We ran r2SCAN on tetragonal ScZrSn (P4/nmm) and found that its crystal density is 5.93 g/cm³, its decomposition energy ΔEd (compound minus competing phases) is 1 meV/atom, its cohesive energy of the solid is 4.95 eV per atom and its electronic DOS g(EF) is 0.54 per eV per atom.
When tetragonal YCoSi (P4/nmm) is calculated with r2SCAN, the crystal density is 5.55 g/cm³, the decomposition energy ΔEd (compound minus competing phases) is -37 meV/atom, the cohesive energy of the solid is 5.22 eV per atom and the electronic DOS g(EF) is 0.45 per eV per atom.
We ran r2SCAN+U on rhombohedral NiHfF₆ (R3̄) and found that its crystal density is 5.15 g/cm³ and its decomposition energy ΔEd (compound minus competing phases) is 13 meV/atom.
We ran r2SCAN on NaCl-type DySb and found that its crystal density is 7.98 g/cm³, its decomposition energy ΔEd (compound minus competing phases) is -303 meV/atom and its electronic DOS g(EF) is 0.11 per eV per atom.
When Pt9Ag17Ge (R3m) is calculated with r2SCAN, the crystal density is 13.71 g/cm³, the decomposition energy ΔEd (compound minus competing phases) is 38 meV/atom, the cohesive energy of the solid is 3.90 eV per atom and the electronic DOS g(EF) is 0.34 per eV per atom.
We ran r2SCAN on orthorhombic ZrTi₂N₄ (Pnma) and found that its crystal density is 5.58 g/cm³, its decomposition energy ΔEd (compound minus competing phases) is 60 meV/atom and its cohesive energy of the solid is 6.56 eV per atom.
We ran r2SCAN on PtGeS (Pca21) and found that its crystal density is 9.69 g/cm³, its decomposition energy ΔEd (compound minus competing phases) is -214 meV/atom and its cohesive energy of the solid is 4.83 eV per atom.
We ran PBEsol on orthorhombic NaSrFeF₆ (P2₁2₁2₁) and found that its crystal density is 3.58 g/cm³ and its decomposition energy ΔEd (compound minus competing phases) is 4 meV/atom.
When cubic Mg₂GeO₄ (Fd3̄m) is calculated with r2SCAN, the crystal density is 4.39 g/cm³, the decomposition energy ΔEd (compound minus competing phases) is -20 meV/atom and the cohesive energy of the solid is 5.22 eV per atom. Experimentally, it has a density of 4.389 g/cm³ (spinel, single crystal, 298 K).
We ran r2SCAN on monoclinic Li₄Cu₃Mn₃Sn₂O₁₆ (Cm) and found that its crystal density is 5.20 g/cm³, its decomposition energy ΔEd (compound minus competing phases) is 41 meV/atom, its cohesive energy of the solid is 4.56 eV per atom and its electronic DOS g(EF) is 0.12 per eV per atom.
When orthorhombic K₂NaGaAs₂ (Ibam) is calculated with r2SCAN+rVV10, the crystal density is 3.32 g/cm³, the decomposition energy ΔEd (compound minus competing phases) is -49 meV/atom and the cohesive energy of the solid is 2.67 eV per atom. As measured, it has a density of 3.25 g/cm³ (X-ray density).
When orthorhombic Mn₆AlGe (Cmmm) is calculated with r2SCAN, the crystal density is 6.81 g/cm³, the decomposition energy ΔEd (compound minus competing phases) is -6 meV/atom, the cohesive energy of the solid is 3.53 eV per atom and the electronic DOS g(EF) is 0.45 per eV per atom.